Calculated properties

PBEsol on r²SCAN+rVV10 geometries run on polar Pca2_1 Hf0.5Zr0.5O2(111) slab between the (0001) faces of two ruthenium electrodes shorted together, 6 cation planes thick, ordered alloy, hcp Ru strained to fit the film, abrupt single-domain model, polarization counted from cubic fluorite, with 1/4 O removed for each outermost cation at its top interface, polarized toward the top interface (remark: not checked against measurements) finished: E_⊥ in the film (normal to the film plane, negative if opposing P) = 0.4 MV/cm
TASK on r²SCAN+rVV10 geometries run on a shorted capacitor of polar (Pca21) Hf0.5Zr0.5O2 (001) between W(110) electrodes, 8 cation planes thick, ordered alloy, bcc W strained to fit the film, abrupt single-domain model, polarization counted from cubic fluorite, with Ti in place of all the outermost cations at its top interface, polarized away from the top interface (remark: not checked against measurements) finished: E_⊥ in the film (normal to the film plane, negative if opposing P) = 0.8 MV/cm